First-principles data

| Crystal | Symmetry | System | Functional | Remark | Maximum zone-center phonon frequency (no LO-TO splitting) [1/cm] |
|---|---|---|---|---|---|
| Zn2MgSrGe2 | P-3m1, trigonal | -2.4% biaxial strain parallel to (0001) | r2SCAN meta-GGA | without LO-TO splitting | 254 |
| Ti2HgZnO6 | R3, rhombohedral | -1.2% axial strain in the [0001] direction | DFT (PBEsol) | without LO-TO splitting | 674 |
| Ta2Ti2Ru | I4/mmm | - | MACE-MPA-0 (machine-learned potential) | without LO-TO splitting | 225 |
| AlPd | P2_13, cubic | -1% biaxial strain parallel to (001) | MEAM (force field) | without LO-TO splitting | 323 |
| In6PSb5 | Pmm2, orthorhombic | - | DFT (PBEsol) | without LO-TO splitting | 293 |
| ZnPbS2 | Pmn2_1, orthorhombic | at 2 GPa | rVV10 | without LO-TO splitting | 334 |
| PtBaK2O4 | I-4m2, tetragonal | - | HSE03 | without LO-TO splitting | 733 |
| HfSiC2 | R3m, rhombohedral | - | DFT (PBEsol) | without LO-TO splitting | 780 |
| Zr4CN3 | R-3m, rhombohedral | - | HSE06 hybrid DFT | without LO-TO splitting | 610 |
| Zn5Pd | P-62m, hexagonal | - | HSE06 hybrid DFT | without LO-TO splitting | 211 |
| Y4MgSe7 | Cm, monoclinic | +3% axial strain in the [010] direction | r2SCAN meta-GGA | doubtful: the cells may differ in a second way, such as a distortion that only some of them made, so their differences needn't come from the stated change; without LO-TO splitting | 246 |
| CdAg2SiS2Se2 | Fmm2, orthorhombic | - | DFT (PBEsol) | without LO-TO splitting | 459 |